When a surface W atom (bonded to H and 10 W; level with the adsorbate-free surface's top heavy atom; one of 2 alike) beside reacted SiH(NMe2)3 (split into C6H18N3Si (on W) and H (on W)) on bare W(110) (coverage 0.88 per nm²) is calculated with r2SCAN ΔSCF on r2SCAN+rVV10 geometries (remark: its lab check passed, but had no case like this; other products may be lower), the W 4f7/2 binding energy (referenced to the Fermi level, calibrated to one measured line) is 31.15 eV, the W 4f7/2 relative binding energy (substrate line set to zero) is -0.24 eV, the ΔBE_initial(W 4f7/2) vs. substrate peak is -0.12 eV and the core-hole screening contribution to the W 4f7/2 BE shift relative to the substrate signal is -0.12 eV.

When Al(CH3CH(CH2)CH3)3 adsorbed on Al-terminated θ-CuAl2(001) is calculated with RPBE//rev-vdW-DF2 (remark: the same calculation in rev-vdW-DF2 missed its lab check; some starts fell apart, so it may be short-lived), the adsorption energy (negative values indicate binding) is 0.31 eV and the E_form (ref. Al(s), CH4(g), H2(g)) is 9.96 eV.

When the reaction Hf(NMe2)4 → C8H23HfN4* + H* (by C-H scission; Hf(NMe2)4 = tetrakis(dimethylamido)hafnium) at a full inhibitor layer of trimethoxy(propyl)silane (bound by Si(nPr)(OMe)3 → SiC6H15O3* + ½ H2; 1.9 per nm²), less one molecule per cell, on bare Ru(0001) (1.57 nm² cell) is calculated with r2SCAN+rVV10 (remark: an unconfirmed saddle), the atoms-in-molecules (AIM) charge of the reacting Ru atom at the transition state is 0.07 e, the atoms-in-molecules (AIM) charge of the reacting C atom at the transition state is 0.23 e and the atoms-in-molecules (AIM) charge of the reacting H atom at the transition state is -0.02 e.

When AlN (aluminium nitride) (P63mc, hexagonal) (wurtzite, uniaxial tension along [10-10], all other stress components relaxed) is calculated with r²SCAN, the ΔV/V_0 at 15% tensile strain is 7.2 % and the ΔV/V_0 at 15.6% tensile strain is 6.4 %.